Within PBE+D3, InGaO₃ [Cm] (ε_[010] = +3%, uniaxial) is found to have a directionally averaged hole effective mass (harmonic mean) of 2.606 m_e, an energy relative to the unstrained structure of 6.504 meV atom⁻¹ and a uniaxial stress σ (positive in tension) of 5.458 GPa. Within DFT-PBE, MgZnO2 [P3m1] (+0.8% biaxial strain in the (0001) plane) is found to have a directionally averaged hole effective mass (harmonic mean) of 0.899 m_e, an energy relative to the unstrained structure of 0.985 meV atom⁻¹ and a ⟨σ∥⟩ (tension positive) of 1.552 GPa. Within DFT (LDA), a sheet of MoTe2 (+1% biaxial strain in its plane) is found to have a directionally averaged hole effective mass (harmonic mean) of 0.648 m_e, an energy relative to the unstrained structure of 2.548 meV atom⁻¹ and an average in-plane stress (tensile positive) of 1.127 N/m. CsInHf₂O₆ [P4/mmm] (at 6 gigapascals) was studied in DFT-PBE (remark: doubtful: the gap is so narrow that the bands may be inverted), where its directionally averaged hole effective mass (harmonic mean) equals 2.176 m_e. Within PBE+D3(BJ), InAlN₂ [P3m1] (ε_[0001] = +3%, uniaxial) is found to have a directionally averaged hole effective mass (harmonic mean) of 0.300 m_e, an energy relative to the unstrained structure of 9.321 meV atom⁻¹ and a uniaxial stress σ (positive in tension) of 7.986 GPa. LiAg3Cl4 [C2/m] (+3% biaxial strain in the (001) plane, other dimensions held) was studied in DFT-PBEsol (remark: doubtful), where its directionally averaged hole effective mass (harmonic mean) equals 1.070 m_e. Within DFT (r2SCAN), Ba3ZrTi2O9 [Cmm2] (remark: doubtful) is found to have a directionally averaged hole effective mass (harmonic mean) of 1.275 m_e. Within DFT-PBEsol, Y₂Al₃B₃N₈ [Pm] (same cell size and shape as In₂Al₃B₃N₈) is found to have a directionally averaged hole effective mass (harmonic mean) of 1.991 m_e. Within DFT (LDA), Sn₅MgO₆ [P4mm] (biaxially strained by +0.8% in the (001) plane) is found to have a directionally averaged hole effective mass (harmonic mean) of 1.531 m_e, an energy relative to the unstrained structure of 1.149 meV atom⁻¹ and a ⟨σ∥⟩ (tension positive) of 1.358 GPa. HgSe [P3221] was studied in DFT-PBE, where its directionally averaged hole effective mass (harmonic mean) equals 2.431 m_e. Experiment gives HgSe (zinc blende, F-43m) a hole mass of 0.78 m_e (single value). Within DFT-PBE, SnSi₃O₈ [Immm] is found to have a directionally averaged hole effective mass (harmonic mean) of 1.387 m_e, a Voigt–Reuss–Hill shear modulus of 141.9 GPa and a VRH Young's modulus of 353.9 GPa. Within DFT-PBE, GeSiO4 [C2] (-0.8% biaxial strain in the (001) plane) (remark: doubtful) is found to have a directionally averaged hole effective mass (harmonic mean) of 3.272 m_e. Within DFT (r2SCAN), KSrZrNbO₆ [P4/nmm] (biaxially strained by +1.5% in the (001) plane) (remark: doubtful) is found to have a directionally averaged hole effective mass (harmonic mean) of 1.645 m_e. YInSi₂O₇ [C2] (ε_[001] = -2%, uniaxial) was studied in DFT-PBE, where its directionally averaged hole effective mass (harmonic mean) equals 2.381 m_e, its energy relative to the unstrained structure equals 2.058 meV atom⁻¹ and its uniaxial stress σ (positive in tension) equals -2.397 GPa. Within RPBE, SnSiO₄ [F-43m] (at 2 gigapascals) (remark: doubtful) is found to have a directionally averaged hole effective mass (harmonic mean) of 2.574 m_e. Within DFT-PBEsol, Mg₄SeTe₃ [I-42m] is found to have a directionally averaged hole effective mass (harmonic mean) of 0.435 m_e.